Compound & Symmetry & Case & Theory & Result \\
\hline
Br₅Cs₂NaNbO & I4mm & - & SevenNet-0 (machine-learned potential) & average volume per atom 33.4 Å³/atom \\
CaCl₄Sn & C2/m & +2.4% biaxial strain in the (100) plane & RS-DDH & calculated minimum direct band gap 4.769 eV \\